Calculated properties

[HSE06+D3(BJ)] VSn₃S₇Se in P3m1: largest spin moment on one atom = 1.173 μB
[r²SCAN] BaCaRuInO₆ in F-43m (remark: not the ground state): largest spin moment on one atom = 1.766 μB
[HSE] C₁₄H₁₂CoN₂O₁₀ in P-1, P = 2 GPa: largest spin moment on one atom = 2.701 μB
[r²SCAN+SOC] BaFeTeO₆ in P312: largest spin moment on one atom = 1.807 μB, largest orbital moment on one atom, in size = 0.008 μB
[r²SCAN] titanium niobium vanadium oxide Ti₂NbVO₈ in P2/m, biaxially strained by +1.5% in the (001) plane: largest spin moment on one atom = 1.734 μB, energy relative to the unstrained cell = 3.081 meV/atom, mean in-plane stress, positive in tension = 3.833 GPa
[BEEF-vdW] Li2NiPbO4 in P2/m: largest spin moment on one atom = 1.542 μB
[SCAN] lithium manganese chloride Li₂MnCl₄ in I-4: largest spin moment on one atom = 4.387 μB
[LDA] cubic perovskite TlNiF₃: largest spin moment on one atom = 1.519 μB
[HSE12] barium indium vanadium fluoride BaInVF₆ in P3m1, moments aligned ↑↑↓: largest spin moment on one atom = 1.539 μB, energy relative to the parallel start = -0.014 meV per V atom
[HSE] Tl₂RuCl₂Br₄ in C2/m, biaxially strained by -2.25% in the (010) plane: largest spin moment on one atom = 1.615 μB
[HSE] rubidium copper vanadium chloride Rb₂CuVCl₆ in P-3m1: largest spin moment on one atom = 1.906 μB
[GGA-PBEsol] Na2US3 in C2/m: largest spin moment on one atom = 1.784 μB